Formula, Symmetry, System, Method, Result, experiment
Pb2STe, Pmn21, -, LDA, lowest optical phonon at the zone centre (negative if imaginary) 25.22 cm⁻¹, -
SrBaNI, P63mc, -, PBEsol, electron effective mass 0.67 electron masses, -
MgLaAg2Ga2, P-3m1, -, AM05, computed band gap 0.00 eV, -
triclinic tantalum diarsenide, "P-1, no. 2", -, r2SCAN, volume 18.1 Å³ per atom, -
tetragonal Fe4LaSr3C4, "I4mm, no. 107", -, MACE-MPA-0 (machine-learned potential), volume 18.3 Å³ per atom, -
cubic trilithium antimonide, -, sheared by +3.6% between the [110] and [001] axes, r2SCAN+D3(BJ), computed band gap 0.99 eV, "unstrained Li3Sb (β, Fm-3m): band gap 1.25 eV"
tetragonal dipotassium tellurate, "I4/mmm, no. 139", -, r2SCAN, computed smallest direct gap 2.641 eV, -
rhombohedral AlIn2ScN4, "R-3m, no. 166", under 2 GPa, MGGAC, computed band gap 2.53 eV, -
orthorhombic Cu5Co, "Cmmm, no. 65", -, PBEsol, volume 11.2 Å³ per atom, -
hexagonal zinc telluride, "P6_422, no. 181", -, r2SCAN, lattice constant a 4.299 Å; lattice constant c 9.718 Å; density 6.182 g/cm³; mean distance to the nearest neighbour 2.691 Å; mean distance from Zn to its 4 nearest neighbours 2.691 Å, "ZnTe (sphalerite type, F-43m): density 5.641 g/cm³ (298 K, X-ray diffraction)"
monoclinic GeCO2Cl, "C2/m, no. 12", -, r2SCAN+rVV10, volume 16.5 Å³ per atom, -
tetragonal TiZrGe, "P4/nmm, no. 129", -, HSE06, volume 18.0 Å³ per atom, -